compound, space group, method, calculated band gap [eV]
BiLiSSe, R3m, evGW0@r²SCAN, 1.96